Calculated properties

We ran one-shot HSE06 on r²SCAN+rVV10 orbitals and geometries on a free-standing (011) film of 8 cation layers cut from non-polar orthorhombic (Pbcn) Hf0.5Zr0.5O2 (indexed on a 4.9 × 5.7 × 5.2 Å cell, Hf and Zr in alternate planes, with 2 H2O taken up on each face per 38 Å² cell) (remark: not checked against measurements; it may have no barrier to the lower form; sensitive to the arrangement of H; only metastable; the k-mesh can miss a band edge) and found that its electron affinity E_ea of the termination with the higher vacuum energy, using the bulk conduction band edge is 1.69 eV and its electron affinity from the bulk CBM at the surface with the lower vacuum level is 1.57 eV.
When an unsupported (010) nanosheet comprising 6 cationic layers of orthorhombic Pbcn-ZrO2 (indexed on a 5.0 × 5.6 × 5.2 Å cell, with 2 H2O taken up on each face per 26 Å² cell) is calculated with one-shot HSE06 on r²SCAN+rVV10 orbitals and geometries (remark: not checked against measurements; the Pbcn crystal isn't quite a minimum; it may have no barrier to the lower form; sensitive to the arrangement of H; only metastable; the k-mesh can miss a band edge), the electron affinity E_vac − E_C (bulk E_C, avg. of both faces) is 0.69 eV.
We ran r²SCAN+rVV10 on an unsupported (001) nanosheet comprising 4 cationic layers of orthorhombic Pca21-HfO2 (polar axis c, 1×2 cell, with 1 × (O²⁻ added on the positive face and O²⁻ taken off on the negative face) per 52 Å² cell) (remark: not checked against measurements; it may have no barrier to the lower form; only metastable; the k-mesh can miss a band edge) and found that its bulk-referenced electron affinity (positive polarization face) is 2.28 eV and its χ (bulk CBM, P⁻ surface) is 3.17 eV.
When a free-standing (110) film of 12 cation layers cut from anatase (I41/amd) TiO2 (with 3 H2O taken up on each face per 25 Å² cell) is calculated with one-shot HSE06 on r²SCAN+rVV10 orbitals and geometries (remark: not checked against measurements; some molecules are loosely bound and turn easily; sensitive to the arrangement of H; one-shot gaps come out too wide in this compound; the k-mesh can miss a band edge), the electron affinity E_ea of the termination with the higher vacuum energy, using the bulk conduction band edge is 2.81 eV and the electron affinity from the bulk CBM at the surface with the lower vacuum level is 2.76 eV.